First-principles data

Within r2SCAN+rVV10//rev-vdW-DF2, conversion of the ring species cyclo[C(CH2CH3)(O)CHCHCHCH]* to cyclo[C(CH2CH3)(O)CCHCHCH]* with release of H* onto Ru(10-15) (remark: the same calculation in rev-vdW-DF2 missed its lab check) is found to have a reaction barrier measured from the adsorbed reactant of 0.50 eV.
the decomposition of adsorbed NH2 to adsorbed NH and adsorbed H on the silicon-terminated (10-11) face of hexagonal MoSi2 was studied in rev-vdW-DF2 (remark: this method missed its lab check), where its reaction barrier measured from the adsorbed reactant equals 1.36 eV.
Within RPBE//rev-vdW-DF2, the reaction Mo(C6H6)(CO)* → Mo(C6H6)* + CO* on Mo(110) precovered with 8.0 O per nm² (1.12 nm² cell) (remark: the layer rearranges into a higher form than its reference, and a lower one may exist; the barrier may be too high, as the path starts above the reactants' lowest state) is found to have a reaction barrier measured from the adsorbed reactant of 1.08 eV.
AlH(CH3)I* dissociation to AlHI* + CH3* on Al3Ti(110)-Al was studied in RPBE//rev-vdW-DF2, where its reaction barrier measured from the adsorbed reactant equals 0.41 eV and its transition-state energy relative to the gas-phase reactant equals -0.80 eV.
Within optB88-vdW//rev-vdW-DF2, N,N'-dimethylacetamidinate (Me-amd) dissociation Al(Me-amd)(CH3)* → Al(CH3)* + Me-amd* on Al/Ni-terminated NiAl(110) (Me-amd: N,N'-dimethylacetamidinate) (remark: the same calculation in rev-vdW-DF2 missed its lab check; DFT didn't follow the whole path) is found to have a reaction barrier measured from the adsorbed reactant of 0.62 eV.
Within optB88-vdW//rev-vdW-DF2, CHCC* → CH* + C2* on Al/Ir-terminated IrAl(110) (remark: the same calculation in rev-vdW-DF2 missed its lab check) is found to have a reaction barrier measured from the adsorbed reactant of 0.95 eV.
Within optB88-vdW//rev-vdW-DF2, the reaction CH3OH* → CH2OH* + H* on Si-terminated tetragonal WSi2(112) (remark: the same calculation in rev-vdW-DF2 missed its lab check) is found to have a reaction barrier measured from the adsorbed reactant of 1.57 eV and a transition-state energy relative to the gas-phase reactant of 0.85 eV.
Within r2SCAN+rVV10//rev-vdW-DF2, the elementary step CH2NH2* → CHNH2* + H* on the N-terminated (10-11) surface of ε-phase TaN (remark: the same calculation in rev-vdW-DF2 missed its lab check) is found to have a reaction barrier measured from the adsorbed reactant of 0.85 eV.
Within optB88-vdW//rev-vdW-DF2, Br atom transfer from adsorbed NbBr3 to the Si-terminated NbSi2(10-12) surface, leaving NbBr2* (remark: the same calculation in rev-vdW-DF2 missed its lab check; the surface itself rearranges) is found to have a reaction barrier measured from the adsorbed reactant of 0.38 eV.
Within r2SCAN+rVV10//rev-vdW-DF2, H loss from CH3CHC* to give CH2CHC* and H* on Si-terminated C49-TiSi2(021) (a axis shortest, b axis longest) (remark: the same calculation in rev-vdW-DF2 missed its lab check) is found to have a reaction barrier measured from the adsorbed reactant of 0.93 eV.
the reaction Ti(NH2)CpCl3* → Ti(NH2)CpCl2* + Cl* on N/Ti-terminated TiN(100) was studied in RPBE//rev-vdW-DF2, where its reaction barrier measured from the adsorbed reactant equals 0.65 eV.
BH2OC(CF3)(CHC(CF3)(O))* → hfac* + BH2* on Rh(211) (hfac: hexafluoroacetylacetonate) was studied in r2SCAN+rVV10//rev-vdW-DF2 (remark: the same calculation in rev-vdW-DF2 missed its lab check; the slab's lower magnetic state isn't used), where its reaction barrier measured from the adsorbed reactant equals 1.34 eV and its transition-state energy relative to the gas-phase reactant equals -2.35 eV.